Crystal & System & Method & Remark & Result \\
\hline
•Ga≡N3 defect near the SiO₂/GaN(1-100) interface & 0.7 Å into the GaN from interface 2, total charge 0, reaction: Ga• + HF → Ga-F + H & r2SCAN & one path at one site in one model; an end point may not be fully relaxed; not checked against measurements & formation energy of the initial state from the neutral dangling bond and gas-phase HF -0.10 eV; energy of the final state with respect to the neutral dangling bond plus free HF 0.68 eV; ΔE_rxn (separated reactants → separated products) 0.69 eV \\
a Si dangling bond (backed by two Si and one Ge) near the interface of SiO2 on Si0.75Ge0.25(110) strained to Si & 0.8 Å into the Si0.75Ge0.25 from interface 2, total charge 0, reaction: Si• + HF → Si-F + H & RPBE & one path at one site in one model; the released atom ends up bonded, not free; not checked against measurements & formation energy of the initial state from the neutral dangling bond and gas-phase HF 0.43 eV; energy of the transition state with respect to the neutral dangling bond plus free HF 1.70 eV; energy of the final state with respect to the neutral dangling bond plus free HF 0.58 eV \\